Calculated properties

* Ge-substituted ZrO2 with the tetragonal P42/nmc structure and an Ge cation fraction of 6.25%, coherent with the (001) plane of the polar phase at -2% biaxial strain, in its own most stable orientation, one SQS supercell (Zr30Ge2O64): r²SCAN+rVV10 average Bader charge of Ge 2.49 e, average Bader charge of Zr 2.70 e, average Bader charge of O -1.34 e